Computed values

We ran BEEF-vdW on rescaled rev-vdW-DF2 geometries on inward diffusion of N at the Al-terminated γ-TiAl(110) surface (indices of the four-atom cell, the most weakly bound atom of an adsorbed layer of 4.4 N atoms/nm² (3 per cell), with the others left on the surface, from its most stable site on the surface to that up to 2.15 Å deep) (remark: not checked against measurements; the shallow and deep sites lie at nearly one depth) and found that its E$_{a}$ (overall, without ZPE) is 0.89 eV.

We ran rev-vdW-DF2//r²SCAN+rVV10 on the reaction O-H* + V(NMe2)4 → O-V(NMe2)3* + HNMe2 (first ligand exchange) on hydroxylated m-HfO$_{2}$($\bar{1}$11), OH_t = 2.3 nm⁻² and OH_br = 2.3 nm⁻² (t = terminal, br = bridging) (1.31 nm² surface cell) (remark: r2SCAN+rVV10 missed its lab check on barriers; a lower path may exist; the path ends above the lowest product, and the step's own rise may be far lower) and found that its overall kinetic barrier for reaction and desorption (largest cumulative climb between any state and a later one) is 0.48 eV.

When the ligand transfer F* + Al(C2H5)3 → C2H5* + AlF(C2H5)2, which hands C2H5 to a top Al atom (originally bonded to 3 O and 3 F) on fluorinated α-Al2O3(0001), with 15.3 F per nm² (1.37 nm² cell) is calculated with r²SCAN+rVV10 (remark: this method missed its lab check on barriers; a surface atom is also pulled from its site; the product has a lower form), the overall barrier height with desorption, max(E$_{j}$ − E$_{i}$) for state j after state i is 2.74 eV.

When outward diffusive transport of F at the mixed Ni–Si termination of NiSi(010) (b<a<c axes, the most weakly bound of 3 adsorbed F atoms per cell (5.2 atoms/nm²), the others staying on the surface, from the minimum-energy site in the 2.15–4.3 Å depth range to the minimum-energy site in the 0–2.15 Å depth range) is calculated with r²SCAN+rVV10 on rescaled rev-vdW-DF2 geometries (remark: not checked against measurements; a whole plane shifted sideways, so it may depend on the slab's size), the E$_{a}$ (overall, without ZPE) is 0.85 eV.

We ran r²SCAN+rVV10 on the ligand transfer F* + BI3 → I* + BFI2, which hands I to a top Zn atom (originally bonded to 4 F and 1 O) on fluorinated wurtzite ZnO(10-10), with 11.9 F per nm² (1.34 nm² cell) (remark: this method missed its lab check on barriers; a higher saddle may lie on the way; the product has a lower form; the surface is metastable, as it has a lower form) and found that its overall barrier height with desorption, max(E$_{j}$ − E$_{i}$) for state j after state i is 0.78 eV.

When outward diffusion of F at the Ru(10-10) surface (1.4 F atoms/nm², from its most stable site 2.15 to 4.3 Å deep to that up to 2.15 Å deep) is calculated with r²SCAN+rVV10 on rescaled rev-vdW-DF2 geometries (remark: not checked against measurements), the E$_{a}$ (overall, without ZPE) is 0.93 eV.

We ran RPBE//r²SCAN+rVV10 on the ligand transfer F* + AlCl(CH3)2 → CH3* + AlFCl(CH3), which hands CH3 to a top Hf atom (originally bonded to 6 F; already with 2 CH3 in place of as many F) on HfF$_{4}$ (100) surface (1.52 nm² surface cell) (remark: r2SCAN+rVV10 missed its lab check on barriers; a lower path may exist; other bonds change too; the barrier may be largely the molecule's release from another site; the product has a lower form) and found that its overall barrier height with desorption, max(E$_{j}$ − E$_{i}$) for state j after state i is 2.40 eV.

When the reaction O-H* + O-Mg(OH)* → (O)2Mg* + H2O (condensation; following O-H* + MgCp2 → O-Mg(C5H5)* + CpH and then O-Mg(C5H5)* + H2O → O-Mg(OH)* + CpH; the grafted Mg is bonded to one O and two OH of the surface) on hydroxylated MgO(111), with 13.1 bridging OH per nm² (0.91 nm² supercell) is calculated with HSE06-D3(BJ)//r²SCAN+rVV10 (remark: not checked against measurements; other bonds change too; the saddle may be that of another motion), the overall kinetic barrier (largest E$_{later}$ − E$_{earlier}$ over all pairs of states, counting desorption) is 2.38 eV.

When the etch step (*O)SiF3 + CF3(g) → *OCF3 + SiF3(g) (CF3• breaking the last Si-O back bond, from the O side; once the site has reacted with 1 HF) on F-covered amorphous SiO$_{2}$ (4.1 F atoms/nm²) (initial Si site coordination: 3 F at 1.56/1.56/1.57 Å + 1 O at 1.60 Å, A$_{cell}$ = 1.45 nm²) is calculated with HSE06-D3(BJ)//r²SCAN+rVV10 (remark: this method missed its lab check on barriers; includes a rearrangement after desorption; one patch of a glass that a learned potential made; one site of one small amorphous model; semilocal DFT tends to lower or remove radicals' barriers; the surface is metastable, as it has a lower form), the overall barrier height with desorption, max(E$_{j}$ − E$_{i}$) for state j after state i is 2.47 eV.

When inward diffusion of F at the Si-terminated hexagonal MoSi$_{2}$(10$\bar{1}$1) surface (F_ads → F_sub for the weakest-bound of 4 adatoms per cell (5.6 atoms nm⁻²), minimum-energy sites, subsurface site taken within the first 2.15 Å, coadsorbates staying on the surface) is calculated with rev-vdW-DF2 (remark: not checked against measurements; the saddle leads to a state with another adatom moved), the E$_{a}$ (overall, without ZPE) is 4.84 eV.

We ran rev-vdW-DF2//r²SCAN+rVV10 on the etch step (*C)3Si• + IF5(g) → (*C)3SiF + IF4(g) (the dangling bond taking F from IF5) on 4H-SiC(0001) with a monolayer of H (one on each outermost Si atom) (0.98 nm² surface cell) (remark: r2SCAN+rVV10 missed its lab check on barriers; no saddle was found; on the hexagonally stacked one of this polytype's two terraces; semilocal DFT tends to lower or remove radicals' barriers) and found that its overall barrier height (greatest energy of any state above any preceding one, desorption steps included) is 0.33 eV.

We ran HSE06-D3(BJ)//r²SCAN+rVV10 on the ligand transfer F* + HCl → Cl* + HF, which hands Cl to a top Sc atom (originally bonded to 6 F) on ScF$_{3}$ (100) facet at its site of sixfold coordination (1.62 nm² surface cell) (remark: r2SCAN+rVV10 missed its lab check on barriers; a barrierless path may exist; a higher saddle may lie on the way; a lower path may exist; a more strongly bound state lies off this path) and found that its overall barrier height with desorption, max(E$_{j}$ − E$_{i}$) for state j after state i is 1.16 eV.

When outward diffusion of C at the Al-terminated Al3Ta(110) surface (1.4 C atoms/nm², from its most stable site up to 2.15 Å deep to that on the surface) is calculated with r²SCAN+rVV10 on rescaled rev-vdW-DF2 geometries (remark: not checked against measurements), the E$_{a}$ (overall, without ZPE) is 1.88 eV.

When outward diffusive transport of N at the mixed Si–Ti termination of Ti$_{5}$Si$_{3}$(0001) (areal density 2.1 N atoms/nm², from the strongest binding site no more than 2.15 Å below the surface to the strongest one on it) is calculated with rev-vdW-DF2 (remark: not checked against measurements), the E$_{a}$ (overall, without ZPE) is 2.20 eV, the ΔE$_{ZPE}$ (transition state minus initial state) is -0.03 eV and the kinetic prefactor (300 °C) is 8.4e+12 s⁻¹.

We ran RPBE//r²SCAN+rVV10 on the ligand transfer F* + TiCl4 → Cl* + TiFCl3, which hands Cl to a top Mg atom (originally bonded to 5 F) on MgF$_{2}$ (110) surface (1.58 nm² surface cell) (remark: r2SCAN+rVV10 missed its lab check on barriers; a higher saddle may lie on the way; no saddle was found; the ligand ends on another atom) and found that its overall barrier height with desorption, max(E$_{j}$ − E$_{i}$) for state j after state i is 0.28 eV.

We ran rev-vdW-DF2 on outward B diffusion at Cu(110) (areal density 1.8 B atoms/nm², from the strongest binding site no more than 2.15 Å below the surface to the strongest one on it) (remark: not checked against measurements; a host atom moved far off its site; the saddle leads to a state with a displaced host atom) and found that its E$_{a}$ (overall, without ZPE) is 0.24 eV, its ΔE$_{ZPE}$ (transition state minus initial state) is -0.02 eV and its kinetic prefactor (300 °C) is 6e+12 s⁻¹.